Computed values

Crystal, System, Theory, Remark, Isotropic 33S hyperfine parameter at the most spin-polarized atom in charge state +1 [MHz]
an O vacancy with added S near the interface of amorphous SiO2 on amorphous InGaZnO4, 5.6 Å into the amorphous SiO2 from interface 1, HSE06, one site in one model; this method missed its lab check, 9.3